DFT-LDA gives ordered Zr₀.₅Ti₀.₅N in R3̄m (+1% biaxial strain in the (0001) plane) a DOS near EF (about ±0.2 eV) of 0.386 states/eV per atom, an elastic strain energy of 2.887 meV atom⁻¹ and an average in-plane stress (tensile positive) of 4.676 GPa.

DFT (PBE) predicts that Au₄GeSiSb₄ in Amm2 (on the lattice of Au4PbSiSb4) (remark: doubtful) has a DOS near EF (about ±0.2 eV) of 0.479 states/eV per atom.

r2SCAN+rVV10 gives GePbCSn in Pmm2 a DOS near EF (about ±0.2 eV) of 0.318 states/eV per atom and a Fermi velocity averaged over the Fermi surface of 6.675 10⁵ m/s.

vdW-DF-C09 gives KRbCo₂O₃ in R3̄m (on the lattice of KRbSn2O3) a DOS near EF (about ±0.2 eV) of 0.526 states/eV per atom, a spin polarization near EF of -23.68 % and a highest spin moment of any atom of 1.204 Bohr magnetons.

LAK predicts that CoNiAl₂ in P4/mmm (-1.2% biaxial strain in the (100) plane) has a DOS near EF (about ±0.2 eV) of 0.573 states/eV per atom and a Fermi velocity averaged over the Fermi surface of 3.596 10⁵ m/s.

DFT (PBEsol) predicts that Zr₃V₂N₅ in Immm has a DOS near EF (about ±0.2 eV) of 0.563 states/eV per atom, a spin polarization near EF of 32.11 % and a highest spin moment of any atom of 1.111 Bohr magnetons.

PBE+D4 predicts that In₂CO in P4/mmm (-1% biaxial strain in the (001) plane) (remark: doubtful) has a DOS near EF (about ±0.2 eV) of 0.158 states/eV per atom.

DFT (PBE) gives AgCuAl in I4mm (at 16 GPa) a DOS near EF (about ±0.2 eV) of 0.210 states/eV per atom and a Fermi velocity averaged over the Fermi surface of 10.97 10⁵ m/s.

DFT (PBEsol) gives Si3C2Ge in Imm2 (+1.6% uniaxial strain along [100], other dimensions held) a DOS near EF (about ±0.2 eV) of 0.129 states/eV per atom and a σ_uniaxial (tensile > 0) of 3.737 GPa.

WC gives Au₃Sn in Pm3̄m a DOS near EF (about ±0.2 eV) of 0.365 states/eV per atom.

DFT (r2SCAN) gives Sc₂PCl in Fmmm a DOS near EF (about ±0.2 eV) of 0.691 states/eV per atom.

vdW-DF-cx predicts that TiVSi₄ in Amm2 (+2.4% biaxial strain in the (010) plane) has a DOS near EF (about ±0.2 eV) of 0.509 states/eV per atom.